{"formula": "N-covered Cu(111) at a coverage of 6.1 N atoms/nm², starting from the clean surface", "case": "cell area 0.66 nm²", "xc": "r2SCAN+rVV10", "remark": "a rebuilt layer, which a real surface needn't reach; from a provisional projection", "pre-modification mean ICOHP of the Cu-Cu back bonds that survive, at surface Cu that becomes bonded to 1 added N [eV]": -0.84, "⟨ICOHP⟩ of intact Cu–Cu backbonds, after modification, surface Cu with 1 added N [eV]": -0.78}